Computed values

r²SCAN on HSE06 geometries predicts that iron replacing hafnium (Fe_Hf) in baddeleyite-type hafnium oxide (charge -2, spin 2, about C1 symmetry, nucleus: O with 3 Hf at 2.09 to 2.15 Å, 2.45 Å from the atom with the most spin) (remark: in a test radical the isotropic part was over 25% off the all-electron value) has an isotropic ¹⁷O hyperfine coupling a of -5.82 MHz and an axial ¹⁷O hyperfine coupling b (A∥ = a + 2b) of -1.52 MHz.
hybrid DFT (HSE06) gives B on Si's site in alpha-quartz SiO2 in P3221 (charge +1, spin 1, about C2 symmetry, nucleus: O with 2 Si at 1.59 to 1.63 Å, 2.61 Å from the atom with the most spin, mean of 2 alike) (remark: a lower, rearranged state exists; HSE06, which gave the structure, may spread the hole too far) an isotropic ¹⁷O hyperfine coupling a of -2.37 MHz, an axial ¹⁷O hyperfine coupling b (A∥ = a + 2b) of -4.59 MHz, a quadrupole coupling eQVzz/h of ¹⁷O of -5.50 MHz, a field-gradient asymmetry η of 0.34, a net spin on the atom (in its Voronoi cell) of 0.049 electrons and a net s spin on the atom (in its PAW sphere) of 0.001 electrons.
DD-PBE0 on HSE06 geometries predicts that interstitial Cu in α-Al2O3 in R-3c (charge +2, spin 1/2, about Ci symmetry, nucleus: O with 4 Al at 1.84 to 2.00 Å, 4.61 Å from the atom with the most spin, mean of 4 alike) has an isotropic ¹⁷O hyperfine coupling a of -0.90 MHz, an axial ¹⁷O hyperfine coupling b (A∥ = a + 2b) of -0.42 MHz, a quadrupole coupling eQVzz/h of ¹⁷O of 2.43 MHz and a net spin on the atom (in its Voronoi cell) of 0.002 electrons.
PBEsol on HSE06 geometries gives aluminum replacing titanium complexed with an oxygen vacancy (Al_Ti–V_O) in rutile titanium dioxide in P4₂/mnm, #136 (charge +2, spin 1/2, about C1 symmetry, nucleus: O with 1 Al at 1.92 Å and 2 Ti at 2.18 to 2.20 Å, with the most spin) an isotropic ¹⁷O hyperfine coupling a of -24.8 MHz, an axial ¹⁷O hyperfine coupling b (A∥ = a + 2b) of -87.4 MHz, a quadrupole coupling eQVzz/h of ¹⁷O of -7.76 MHz and a net spin on the atom (in its Voronoi cell) of 0.599 electrons.
r²SCAN on HSE06 geometries predicts that a zinc vacancy complexed with the hydrogen interstitial (V_Zn–Hᵢ) in wurtzite zinc oxide (charge 0, spin 1/2, about C1 symmetry, nucleus: O with 4 Zn at 1.96 to 1.99 Å, 3.03 Å from the atom with the most spin) (remark: in a test radical the isotropic part was over 25% off the all-electron value) has an isotropic ¹⁷O hyperfine coupling a of -3.69 MHz and an axial ¹⁷O hyperfine coupling b (A∥ = a + 2b) of -6.51 MHz.